Calculated properties

When SiMe2Cl2 adsorbed on amorphous SiO2 with 4.1 OH per nm² (coverage 0.69 per nm², intact) is calculated with HSE06-D3//r²SCAN+rVV10 (remark: the same calculation in r2SCAN+rVV10 missed its lab check; one small patch, and a learned potential made the glass; the surface is metastable, as it has a lower form), the adsorption energy, defined as E(adsorbate/surface) − E(surface) − E(free adsorbate) is -0.94 eV.